{"compound": "Ge₂HfSiO₈", "space_group": "Pmmm", "system": "in the unit cell of Ge₂TiSiO₈", "method": "TPSS", "hole effective mass (harmonic mean over directions) [mₑ]": 1.630}
{"compound": "ZrTi₅AlSb₂", "space_group": "Amm2", "method": "PET-OMAD-S (machine-learned potential)", "mean atomic volume [Å³ per atom]": 18.5}
{"compound": "Ag₆Si₂O₇", "space_group": "P2/c", "system": "uniaxial strain ε = +3% along [010]", "method": "r²SCAN", "longest center-to-vertex distance in the Ag coordination polyhedron [Å]": 2.548, "mean lateral strain ε_lat [%]": -0.814}
{"compound": "C4H3FeO4P", "space_group": "Cc", "method": "rVV10", "enthalpy of formation [eV per atom]": -0.62}
{"compound": "YZr2Rh4Zn", "space_group": "R-3m", "method": "GGA-PBEsol", "D(E) averaged from about 0.2 eV below to about 0.2 eV above EF [states/eV per atom]": 0.711}
{"compound": "orthorhombic KNbO₃", "system": "under 2.5 GPa pressure", "method": "AM05", "me* [mₑ]": 0.47}
{"compound": "In2PbZrO6", "space_group": "R3", "method": "r2SCAN0", "calculated lowest direct bandgap [eV]": 5.159, "median of the optical transition energies [eV]": 9.330}
{"compound": "Ti₂ZrTaW₄Si₄", "space_group": "Amm2", "method": "r²SCAN", "D(E) averaged from about 0.4 eV below to about 0.4 eV above EF [states/eV per atom]": 0.663, "G_Hill [GPa]": 121.6, "VRH-averaged elastic modulus E [GPa]": 308.9, "Poisson's ratio (Hill)": 0.270, "speed of sound (longitudinal, polycrystalline) [km s⁻¹]": 5.908, "transverse acoustic velocity vT in polycrystalline form [km s⁻¹]": 3.319}